Formula; System; Theory; Remark; Mo 3d5/2 binding energy (referenced to the Fermi level, calibrated to one measured line) [eV]; XPS chemical shift of Mo 3d5/2 from the substrate component [eV]
bare Mo(110); "surface Mo atom (bonded to H and 10 Mo, and to C and Ru of the adsorbate; 0.1 Å above the adsorbate-free surface's top heavy atom) beside intact adsorbed (2,4-dimethylpentadienyl)(ethylcyclopentadienyl)ruthenium, coverage 0.89 per nm²"; RPBE ΔSCF on r²SCAN+rVV10 geometries; "its lab check passed, but had no case like this; partly dissociated, with a bond stretched by over 18%"; 227.73; -0.17